Relaxed structures from a DFT study of these cases:
- a Si dangling bond (backed by two Si and one Ge, a model of the Pb1 centre) with added H near the interface of SiO2 on Si0.75Ge0.25(001) strained to Si
- a Si dangling bond (backed by two Si and one Ge, a model of the Pb1 centre) near the interface of SiO2 on Si0.75Ge0.25(001) strained to Si

They can include metastable forms and reference structures, such as a clean host or a free molecule. Learned potentials proposed many of the starting structures, and made any amorphous part.

A periodic cell (Ge20H6O69Si113), relaxed in r2SCAN:
208
Lattice="10.8886 0 0 0 10.8886 0 0.5327 0.1803 30.2467" pbc="T T T"
O 2.81 8.204 0.147
O 8.324 2.714 0.242
Si 4.401 4.11 0.64
Si 1.652 7.107 0.585
Si 3.934 9.324 0.621
Si 1.282 1.287 0.709
Si 9.141 9.106 0.742
Si 7.25 1.568 0.758
Si 9.437 3.788 0.825
Si 7.449 7.384 0.753
Si 2.809 5.42 1.836
Si 5.578 8.211 1.933
Si 2.828 0.048 1.964
Si 8.318 5.53 1.959
Si 0.094 8.207 1.96
Si 5.683 2.769 2.052
Si 8.292 10.855 2.088
Si 0.045 2.622 2.167
Si 4.2 6.783 3.247
Si 4.213 1.409 3.322
Si 1.498 4.082 3.31
Si 1.468 9.562 3.333
Si 6.997 4.158 3.39
Si 9.697 6.812 3.367
Si 6.849 9.559 3.398
Si 9.613 1.287 3.508
Si 2.868 8.181 4.642
Si 2.872 2.77 4.7
Ge 5.53 5.456 4.732
Si 8.293 8.195 4.699
Ge 5.507 0.029 4.782
Si 8.309 2.763 4.769
Ge 0.138 5.42 4.752
Ge 0.123 10.832 4.83
Ge 1.516 1.407 6.141
Si 4.185 4.09 6.144
Ge 1.532 6.847 6.119
Ge 6.941 6.849 6.134
Si 4.151 9.508 6.129
Ge 6.926 1.42 6.166
Si 9.66 4.067 6.166
Si 9.605 9.489 6.177
Si 11.01 2.736 7.548
Si 5.541 2.769 7.536
Si 8.302 5.437 7.504
Si 2.865 5.459 7.53
Si 5.54 8.203 7.516
Si 11 8.169 7.518
Si 2.843 10.885 7.519
Si 8.288 10.896 7.535
Si 4.18 1.394 8.861
Si 9.631 1.381 8.907
Si 1.506 4.084 8.881
Si 6.946 4.093 8.881
Si 4.2 6.843 8.899
Si 9.648 6.802 8.861
Si 1.471 9.533 8.874
Si 6.91 9.546 8.883
Si 8.291 8.168 10.201
Si 2.871 2.751 10.257
Si 8.287 2.755 10.28
Ge 10.999 5.424 10.257
Ge 5.576 5.451 10.271
Si 2.843 8.219 10.259
Ge 5.522 10.925 10.26
Ge 10.99 10.876 10.288
Si 9.594 9.473 11.625
Ge 1.516 1.398 11.679
Ge 6.893 1.417 11.703
Si 4.22 4.079 11.665
Si 9.644 4.081 11.678
Ge 1.513 6.811 11.66
Ge 6.971 6.845 11.685
Si 4.152 9.589 11.669
Si 11.018 2.758 13.041
Si 2.93 5.455 13.035
Si 10.936 8.121 13
Si 5.547 8.259 12.976
Si 8.236 10.816 12.976
Si 5.514 2.785 13.144
Si 8.328 5.438 13.083
Si 2.843 10.925 13.128
Si 9.59 1.302 14.247
Si 4.262 6.915 14.35
Si 1.403 9.46 14.318
Si 1.547 4.128 14.384
Si 6.864 9.54 14.412
Si 6.941 4.15 14.474
Si 9.628 6.826 14.485
Si 4.153 1.442 14.564
H 10.923 2.867 15.595
Si 10.879 10.761 15.614
Si 8.275 2.629 15.672
Si 2.805 8.182 15.689
Ge 11.108 5.507 15.823
Ge 5.751 5.758 15.813
Si 8.234 8.214 15.792
Si 2.983 3.012 15.942
Ge 5.555 10.921 15.886
O 1.047 0.806 16.447
Si 10.145 3.526 16.732
Si 4.213 4.617 17.071
Si 1.84 6.615 17.142
Si 3.969 9.609 17.099
Si 9.387 9.734 17.082
Si 7.263 1.138 17.152
O 2.249 2.683 17.433
Si 0.783 1.984 17.536
Ge 6.939 7.148 17.497
O 8.352 10.896 17.64
O 3.043 5.626 17.657
H 3.053 10.528 17.83
O 5.074 4.008 18.316
O 9.97 8.944 18.404
O 6.771 1.965 18.47
O 1.145 7.261 18.463
Si 5.358 8.554 18.61
O 0.368 1.197 18.873
Si 6.36 3.404 19.083
O 7.66 4.4 19.066
O 9.637 6.377 19.153
Si 10.639 7.67 19.164
Si 8.059 5.972 19.338
O 5.962 9.847 19.452
O 4.753 7.539 19.76
Si 10.933 1.233 20.445
O 5.871 3.177 20.594
O 11.014 8.133 20.668
O 9.334 1.169 20.757
O 7.761 6.261 20.923
Si 5.645 10.428 20.938
O 4.683 0.834 20.963
O 0.667 2.604 20.995
O 0.699 10.768 21.06
O 3.278 2.997 21.217
Si 4.744 2.384 21.439
Si 4.572 7.691 21.368
Si 10.915 9.414 21.649
O 7.034 10.896 21.593
O 1.605 4.97 21.679
O 3.057 7.271 21.742
Si 1.819 3.352 21.834
O 4.907 9.233 21.76
Si 8.59 0.239 21.868
O 9.333 9.69 21.892
O 5.566 6.719 22.184
Si 7.048 6.113 22.38
Si 2.364 6.076 22.582
O 6.999 4.566 22.873
O 5.232 2.546 22.978
O 0.768 9.117 23.04
O 8.754 0.95 23.3
O 1.627 2.811 23.34
O 3.528 5.255 23.354
O 7.773 6.97 23.552
O 1.393 6.679 23.716
Si 6.222 3.508 23.832
H 2.072 3.239 24.079
Si 0.687 8.036 24.23
O 10.056 7.691 24.565
Si 8.096 1.206 24.743
O 7.224 2.567 24.677
O 5.363 4.355 24.913
Si 3.948 5.12 24.899
Si 8.585 7.203 24.934
O 7.179 10.809 25.154
O 2.766 4.21 25.548
O 1.389 8.629 25.538
O 4.06 6.572 25.583
O 8.665 5.795 25.749
O 9.324 1.429 25.771
O 7.946 8.365 25.878
O 5.433 8.836 25.956
Si 6.881 9.558 26.149
H 2.857 10.607 26.122
O 0.76 2.704 26.39
Si 4.552 7.667 26.672
Si 2.165 9.447 26.693
Si 2.039 3.578 26.848
Si 10.162 2.241 26.881
O 9.353 3.61 27.22
Si 8.959 5.186 27.222
O 3.261 8.402 27.318
O 3.118 2.626 27.578
O 5.285 4.17 27.661
O 6.931 10.183 27.651
O 1.636 4.8 27.815
O 5.424 6.849 27.777
O 1.106 9.97 27.801
O 10.184 6.039 27.89
O 5.379 1.46 27.962
O 10.365 1.205 28.117
O 7.611 5.354 28.091
Si 4.571 2.829 28.252
Si 6.026 5.454 28.346
Si 6.156 0.242 28.713
Si 0.574 5.552 28.77
Si 11.025 10.777 28.812
O 9.909 9.756 29.408
O 1.367 6.759 29.497
O 5.097 10.21 29.526
H 7.7 7.336 29.563
O 7.222 0.944 29.697
O 4.42 3.119 29.841
O 10.9 4.481 29.833
O 5.76 5.374 29.949
H 2.33 2.403 29.954
O 0.95 0.344 30.129
